{"compound": "Au2ZnSnS3Te", "space_group": "Cm", "system": "on the lattice of Au2CdSnS3Te", "method": "BEEF-vdW", "density of states within about 0.2 eV of the Fermi level [states/eV per atom]": 0.317}
{"compound": "SrScIr₄", "space_group": "F4̄3m", "system": "with the lattice vectors of SrYIr₄", "method": "HISS", "density of states within about 0.2 eV of the Fermi level [states/eV per atom]": 0.649}
{"compound": "CaRu₂Al₃", "space_group": "P4/mmm", "method": "PBEsol", "density of states within about 0.2 eV of the Fermi level [states/eV per atom]": 0.588, "shear modulus (Hill average) [GPa]": 72.72, "Young's modulus (Hill average) [GPa]": 179.2, "elastic constant C11 [GPa]": 221.6, "elastic constant C12 [GPa]": 69.17, "elastic constant C13 [GPa]": 73.09}
{"compound": "corundum-type vanadium sesquioxide", "system": "(101̄0) in-plane biaxial strain of -3.6%", "measured": "unstrained V2O3 (R-3c): ordered moment = 1.2 μB (for V)", "method": "PBEsol+U", "density of states within about 0.2 eV of the Fermi level [states/eV per atom]": 0.088, "spin polarisation near the Fermi level [%]": 100, "largest spin moment on one atom [μB]": 1.929}
{"compound": "MgRhPtAl", "space_group": "F-43m", "method": "OFR2", "density of states within about 0.2 eV of the Fermi level [states/eV per atom]": 0.466, "mean Fermi velocity [10⁵ m/s]": 4.645}
{"compound": "Hf2Sn", "space_group": "Cmmm", "method": "AM05", "density of states within about 0.2 eV of the Fermi level [states/eV per atom]": 0.683}
{"compound": "NiAl₂", "space_group": "Cmmm", "method": "HSE06", "density of states within about 0.2 eV of the Fermi level [states/eV per atom]": 0.321}
{"compound": "Cu₂Zn₄GeSi", "space_group": "P6̄m2", "method": "r²SCAN+D3(BJ)", "density of states within about 0.2 eV of the Fermi level [states/eV per atom]": 0.296}
{"compound": "CSi₃", "space_group": "P3̄m1", "method": "HSE06", "density of states within about 0.2 eV of the Fermi level [states/eV per atom]": 0.124}
{"compound": "Ta2WTi2C5", "space_group": "P3m1", "system": "on the lattice of Ta2WMo2C5", "method": "optB88-vdW", "density of states within about 0.2 eV of the Fermi level [states/eV per atom]": 0.599}
{"compound": "Ta₂NbCN₂", "space_group": "Pm", "system": "under +4.5% shear between [100] and [010]", "method": "r²SCAN+SOC", "density of states within about 0.2 eV of the Fermi level [states/eV per atom]": 0.218, "energy relative to the unstrained cell [meV/atom]": 10.99, "shear stress [GPa]": 6.661}
{"compound": "Cu₃Zn", "space_group": "I4/mmm", "method": "LDA", "density of states within about 0.2 eV of the Fermi level [states/eV per atom]": 0.278, "mean Fermi velocity [10⁵ m/s]": 11.59}
{"compound": "Sc₂SeP", "space_group": "R3̄m", "method": "SCAN", "density of states within about 0.2 eV of the Fermi level [states/eV per atom]": 0.382, "mean Fermi velocity [10⁵ m/s]": 5.659}
{"compound": "PdAg₅", "space_group": "Cmmm", "system": "(100) in-plane biaxial strain of +1.6%", "method": "r2SCAN", "density of states within about 0.2 eV of the Fermi level [states/eV per atom]": 0.252, "energy relative to the unstrained cell [meV/atom]": 2.480, "mean in-plane stress, positive in tension [GPa]": 1.442}
{"compound": "HfVW₂", "space_group": "F4̄3m", "system": "with the lattice vectors of NbVW₂", "method": "WC", "density of states within about 0.2 eV of the Fermi level [states/eV per atom]": 1.134, "mean Fermi velocity [10⁵ m/s]": 5.104}
{"compound": "rock-salt hafnium nitride", "space_group": "Fm3̄m", "system": "uniaxial strain ε = +1.6% along [111]", "method": "optB88-vdW", "density of states within about 0.2 eV of the Fermi level [states/eV per atom]": 0.309, "mean Fermi velocity [10⁵ m/s]": 10.50, "energy relative to the unstrained cell [meV/atom]": 2.779, "uniaxial stress, positive in tension [GPa]": 4.849}
{"compound": "Ba₂AgCu", "space_group": "R3m", "method": "LDA", "density of states within about 0.2 eV of the Fermi level [states/eV per atom]": 0.523, "mean Fermi velocity [10⁵ m/s]": 4.487, "elastic constant C11 [GPa]": 53.90, "elastic constant C12 [GPa]": 27.18, "elastic constant C13 [GPa]": 13.96, "elastic constant C33 [GPa]": 29.87}
{"compound": "SrMg₂Sn₂", "space_group": "I4/mmm", "method": "HSE06", "density of states within about 0.2 eV of the Fermi level [states/eV per atom]": 0.241, "shear modulus (Hill average) [GPa]": 23.53, "Young's modulus (Hill average) [GPa]": 59.45, "elastic constant C11 [GPa]": 83.02, "elastic constant C12 [GPa]": 14.01, "elastic constant C13 [GPa]": 24.78}
{"compound": "TaV₂Si₆", "space_group": "C222", "system": "with the lattice vectors of TaNb₂Si₆", "method": "TPSS", "density of states within about 0.2 eV of the Fermi level [states/eV per atom]": 0.503}
{"compound": "CrPdNi₄", "space_group": "F4̄3m", "system": "with the lattice vectors of WPdNi₄", "method": "AM05", "density of states within about 0.2 eV of the Fermi level [states/eV per atom]": 2.002, "spin polarisation near the Fermi level [%]": 52.99, "largest spin moment on one atom [μB]": 2.414}
{"compound": "Ag₄SnBi", "space_group": "P4/mmm", "method": "HSE06", "density of states within about 0.2 eV of the Fermi level [states/eV per atom]": 0.334, "elastic constant C11 [GPa]": 73.72, "elastic constant C12 [GPa]": 73.90, "elastic constant C13 [GPa]": 71.57, "elastic constant C33 [GPa]": 62.57, "elastic constant C44 [GPa]": 21.10}
{"compound": "Sc4Ir2Cu", "space_group": "R-3m", "method": "r2SCAN", "density of states within about 0.2 eV of the Fermi level [states/eV per atom]": 0.613}
{"compound": "Ru2Ni3Ag", "space_group": "P4/mmm", "method": "r²SCAN+SOC", "density of states within about 0.2 eV of the Fermi level [states/eV per atom]": 1.221}
{"compound": "Ru₅Ag₃", "space_group": "Amm2", "system": "with the lattice vectors of Ru₅Rh₃", "method": "r2SCAN", "density of states within about 0.2 eV of the Fermi level [states/eV per atom]": 0.990}